When orthorhombic NiSrC2 (Amm2, No. 38) is calculated with HSE06 + SOC, the S (undoped, τ ∝ 1/DOS, 300 K) is 516 μV/K, the S (undoped, τ ∝ 1/DOS, 600 K) is 247 μV/K and the S (undoped, τ ∝ 1/DOS, 900 K) is 142 μV/K. When cubic Al5Bi3S12 (Ia-3d, No. 230) is calculated with r2SCAN, the Bi RMS displacement per axis at 0 K is 0.042 Å, the Al RMS displacement per axis at 0 K is 0.052 Å and the S RMS displacement per axis at 0 K is 0.052 Å.